First-principles data

Co (No. 194), unsupported (0001) film with a thickness of 3.96 nm, made, 20 atomic layers, 300 K, current along [11-20] | DFT-PBEsol (remark: not checked against measurements) | ballistic electrical conductance per unit transverse length 57.4 G₀/nm | specific ballistic conductance G_b/A 1.12 ×10¹⁵ S/m² | ballistic G/A as a fraction of the bulk value 1.01 | σ/σ_bulk (same constant τ) 0.997 | percentage of ballistic conductance carried by majority-spin electrons 44 %
Re (No. 194), unsupported (10-11) film with a thickness of 2.95 nm, made, 28 atomic layers, both faces Re-terminated and cut 0.35 Å above the next layer, 300 K, current along [11-2-3] | PBEsol on rescaled r2SCAN geometries (remark: not checked against measurements) | width-normalized ballistic conductance at ΔE_F = -0.2 eV 30.9 G₀/nm | width-normalized ballistic conductance at ΔE_F = -0.1 eV 29.7 G₀/nm | width-normalized ballistic conductance at ΔE_F = +0.1 eV 25.1 G₀/nm | width-normalized ballistic conductance at ΔE_F = +0.2 eV 26.4 G₀/nm